{"compound": "Sc2TeSe2", "space_group": "Immm, orthorhombic", "method": "first-order quasi-harmonic phonons in HSE06 (with r²SCAN's k-mesh correction)", "HSE06 volume at room temperature including vibrational effects [Å^3/atom]": 27.31, "fraction of the positive expansion contribution compensated by NTE modes (mode Grüneisen parameter γi < 0) at room temperature, calculated with HSE06 [%]": 2}